{"formula": "tetragonal Ba2Sc2O5", "sg": "P4/mmm", "xc": "DFT (PBEsol)", "volume [Å³/atom]": 15.4}